First-principles data

vdW-DF run on hexagonal boron nitride (BN) (space group P-6m2), +3% biaxial strain in the (0001) plane (remark: doubtful) finished: electron effective mass = 1.23 m0
r2SCAN run on ZnSnO2 (space group P4mm) finished: electron effective mass = 0.50 m0
LDA run on cubic perovskite barium titanate, at 4 GPa finished: electron effective mass = 0.53 m0; vs expt.: BaTiO3 (phase not stated) at ambient pressure: electron mass = 10 m_e (smallest effective mass, slightly oxygen-deficient)
mBJ run on rhombohedral zinc orthotellurate (Zn3TeO6) (space group R3) finished: electron effective mass = 0.39 m0
GLLB-SC run on monoclinic SnSiO4 (space group P2_1/c), -2.4% biaxial strain in the (001) plane finished: electron effective mass = 0.37 m0
non-SCC DFTB+LJ (tight binding) run on molybdenum disulfide (MoS2), 2D sheet, +3% biaxial strain in its plane finished: electron effective mass = 0.56 m0
r2SCAN run on InAlO3 (space group R32) finished: electron effective mass = 0.29 m0
r²SCAN+SOC run on tetragonal SnHf3O8 (space group I-42m) finished: electron effective mass = 0.70 m0
PBEsol run on tetragonal InScN2 (space group P4/mmm) finished: electron effective mass = 0.12 m0
LDA run on rhombohedral In4Se3S (space group R3m), at 4 GPa finished: electron effective mass = 0.06 m0
r²SCAN+rVV10 run on trigonal AlGa5N6 (space group P3m1) finished: electron effective mass = 0.21 m0
PBE run on Al2AsSb (space group R3m) finished: electron effective mass = 0.09 m0
GFN1-xTB (tight binding) run on trigonal HfSi3C4 (space group P3m1) finished: electron effective mass = 3.69 m0
LDA run on orthorhombic H2SeO4 (space group P2_12_12_1), +1% uniaxial strain along [010], other dimensions held finished: electron effective mass = 0.61 m0
PBE run on tetragonal LiO4I (space group I4_1/a) finished: electron effective mass = 0.65 m0
GLLB-SC run on monoclinic Sn6Ge2SSe5Te2 (space group Pm) finished: electron effective mass = 0.36 m0
PBEsol run on tetragonal NiCs2O2 (space group I4/mmm) finished: electron effective mass = 3.93 m0
PBE run on trigonal ZrHf2O6 (space group P-3m1), at 5 GPa finished: electron effective mass = 1.01 m0
r2SCAN run on orthorhombic Al5P4As (space group Imm2), -2% uniaxial strain along [100] finished: electron effective mass = 0.33 m0
PBE run on tetragonal TiZrBa2O6 (space group P4/mmm), -3% biaxial strain in the (110) plane finished: electron effective mass = 0.63 m0
r2SCAN run on HfZr2O6 (space group C2) finished: electron effective mass = 0.62 m0
PBEsol run on monoclinic AlIn3Cu4O8 (space group C2/m), +1.5% biaxial strain in the (001) plane, other dimensions held finished: electron effective mass = 0.48 m0
PBEsol run on perovskite rubidium manganese fluoride (space group Pm-3m), +2% biaxial strain in the (001) plane, other dimensions held finished: electron effective mass = 0.47 m0
PBEsol run on orthorhombic Ga2AlPAs2 (space group Imm2) (remark: doubtful) finished: electron effective mass = 0.08 m0